Simulation summary

compound, system, functional, remark, result
α-cristobalite SiO2(101) with a single-silanol surface concentration of 4.9 × 10¹⁴ cm⁻², "reaction O-Zr(NEtMe)3* + H2 → O-ZrH(NEtMe)2* + HNEtMe (co-reactant's ligand exchange; following O-H* + Zr(NEtMe)4 → O-Zr(NEtMe)3* + HNEtMe; the grafted Zr is bonded to one O and one OH of the surface), A_cell = 1.63 nm²", r²SCAN+rVV10, charges from the smooth valence density, Bader charge of the reacting Zr atom at the transition state 2.41 e; Bader charge of the reacting N atom at the transition state -1.22 e
β-ZrF4(100) with one added ZrF4 unit, "ligand transfer F* + SOCl2 → Cl* + SOFCl, which hands Cl to the added Zr atom (originally bonded to 6 F), 1.54 nm² cell", r²SCAN+rVV10, -, Bader charge of the reacting Zr atom at the transition state 2.81 e; Bader charge of the reacting F atom at the transition state -0.66 e; Bader charge of the reacting S atom at the transition state 1.98 e; Bader charge of the reacting Cl atom at the transition state -0.61 e